Q: What does r2SCAN give for Ba1 Ga2 H2 [#164]?
A: The absorptive part of the interband relative permittivity at 3 eV is 15 and the absorptive part of the interband relative permittivity at 5 eV is 6.4.

Task: estimate the r2SCAN result for B2 Be2 Ca1 F1 Na1 O6 [#9].
Answer: mean atoms-in-molecules (AIM) charge on Na 0.90 e, mean atoms-in-molecules (AIM) charge on Ca 1.64 e, mean atoms-in-molecules (AIM) charge on Be 1.77 e, mean atoms-in-molecules (AIM) charge on B 2.42 e, mean atoms-in-molecules (AIM) charge on O -1.66 e and mean atoms-in-molecules (AIM) charge on F -0.93 e

Q: What does r2SCAN give for Ir1 Pt8 [#139]?
A: The K is 264 GPa.

Task: estimate the r2SCAN result for Ca2 Rh1 Zn2 [#71].
Answer: bare intraband plasma frequency ħω_p 4.48 eV, minimum unscreened ħω_p over polarizations 3.28 eV, lowest plasmon excitation energy 11.15 eV, plasmonic quality factor −ε_1/ε_2 at 633 nm 0.29, solar absorptance of an opaque sample 39 % and luminous transmittance of a 10 nm thick film 33 %